Crystal & Space group & Case & Theory & Remark & Substitution energy [eV] \\
\hline
B2 RuSi & - & $\mathrm{As_{Si}}$, substituted fraction x = 1/16 & DFT-r2SCAN & - & 1.75 \\
CuPt-ordered InGaAs2 & R3m & Cd substituting for Ga, 1 in 7 & DFT-PBEsol & - & 0.82 \\
wurtzite GaAs & P63mc & Pb substituting for Ga, 1 in 24 & DFT-PBE & doubtful: it includes the strain energy of another functional's geometry & 1.40 \\
LiCrPBr & P3m1 & S substituting for Br, 1 in 9 & PET-OMat-S (machine-learned potential) & - & 0.05 \\
Na2O & Fm-3m & Mg substituting for Na, 1 in 32 & DFT-r2SCAN & - & -0.31 \\
ordered PtGe$_{0.25}$Si$_{0.75}$ & Pm & $\mathrm{Co_{Pt}}$ (site 3 of 4), substituted fraction x = 1/16 & DFT-PBEsol & - & 0.08 \\
Zn$_{3}$Al$_{2}$S$_{6}$ & R3 & $\mathrm{As_{S}}$ (site 3 of 4), substituted fraction x = 1/18 & DFT-PBEsol & - & 2.56 \\
Sc$_{2}$O$_{3}$ & R-3c & $\mathrm{As_{O}}$, substituted fraction x = 1/24 & RPBE & doubtful: it includes the strain energy of another functional's geometry & 8.17 \\
CuZnO2 & P-4m2 & Mn substituting for Zn, 1 in 8 & DFT-r2SCAN & doubtful: it includes the strain energy of another functional's geometry & -1.20 \\
ordered CoGe$_{0.25}$Si$_{0.75}$ & R3 & $\mathrm{Fe_{Co}}$ (next to 6 Co, 1 Ge and 6 Si), substituted fraction x = 1/16 & DFT-PBEsol & doubtful & 0.26 \\
Sc & Fm-3m & $\mathrm{Ta_{Sc}}$, substituted fraction x = 1/27 & r²SCAN+SOC & - & 0.40 \\
NbP & I4$_{1}$md & $\mathrm{Hf_{Nb}}$, substituted fraction x = 1/18 & PET-MAD-S 1.6+D3(BJ) (machine-learned potential) & - & -0.55 \\